Ti2Mo2C3 (space group R3m) by GGA-PBE => density of states within about 0.2 eV of the Fermi level 0.538 states/eV per atom
LaSO (space group #64) by GGA-PBEsol => calculated smallest direct gap 1.911 eV
Sn2Au3Co3 (space group #166) by r2SCAN+rVV10 => density of states within about 0.2 eV of the Fermi level 0.520 states/eV per atom, spin polarisation near the Fermi level -48.02 %, largest spin moment on one atom 1.965 μB
ordered In0.5Al1.5O3 (space group #146), +1.2% biaxial strain in the (0001) plane by GGA-PBEsol => energy relative to the unstrained cell 3.852 meV/atom, mean in-plane stress, positive in tension 5.714 GPa
Ruddlesden-Popper ZrSr2O4 (space group #139), at 12 GPa by GGA-PBEsol => volume 14 Å³/atom
ordered Ge0.5Sn0.5As (space group #160) by PBE+D3(BJ) => formation energy 0.1 eV/atom
Mo2Hf4BN (space group #164), at 16 GPa by GGA-PBE => volume 15 Å³/atom
TiC (space group Fm-3m), on the lattice of HfC by revPBE => calculated band gap 0.0 eV
magnesium cobaltite (space group #59) by GGA-PBE (remark: doubtful) => hole mass (harmonic mean over directions) 3.330 m_e
SnSi7C8 (space group Pm), +1.5% biaxial strain in the (001) plane, other dimensions held by PET-OMAD-S (machine-learned potential) => energy relative to the unstrained cell 7.962 meV/atom, mean in-plane stress, positive in tension 7.490 GPa
Mo3VTe2S6 (space group #6), +1.6% uniaxial strain along [100] by rev-vdW-DF2 => density of states within about 0.4 eV of the Fermi level 0.409 states/eV per atom
SnSc2Te4 (space group R-3m) by rVV10 => formation energy -0.9 eV/atom
AlGaAg2O4 (space group #7) by GGA-PBEsol => calculated smallest direct gap 0.633 eV
Co2Ni2SiGe (space group Pm), -0.75% uniaxial strain along [001] by GGA-PBEsol => volume 11 Å³/atom
Sn8CuAu (space group #21), +1% uniaxial strain along [010] by SevenNet-0 (machine-learned potential) => volume 26 Å³/atom
TiZrW2N4 (space group #65), at 2 GPa by GGA-PBEsol => density of states within about 0.2 eV of the Fermi level 0.487 states/eV per atom
Nb2CP MAX phase by WC (remark: doubtful: it includes the strain energy of another functional's geometry) => formation energy -0.9 eV/atom
In4GaPSb4 (space group Cm) by PET-MAD-S 1.6+D3(BJ) (machine-learned potential) => formation energy -0.2 eV/atom
Ca2NH (space group P-6m2), at 6 GPa by LAK => calculated smallest direct gap 1.746 eV
Al8Te3Se3S2 (space group #6), on the lattice of Ga8Te3Se3S2 by HSE06@PBE => calculated band gap 1.3 eV
BaLiAs (space group #187), +2.4% biaxial strain in the (0001) plane by GW (G0W0 from PBEsol) => calculated band gap 1.0 eV
AgIr4Zr (space group #216) by SevenNet-l3i5 (machine-learned potential) => lowest optical phonon at the zone centre (negative if imaginary) 34.00 cm⁻¹
Sn2EuGe3 (space group #57) by PBE+U => lattice constant a 13.07 Å, lattice constant b 6.302 Å, lattice constant c 7.721 Å
GaInZn2O5 (space group #194), +1.5% biaxial strain in the (0001) plane by SevenNet-l3i5 (machine-learned potential) => energy relative to the unstrained cell 3.883 meV/atom, mean in-plane stress, positive in tension 3.289 GPa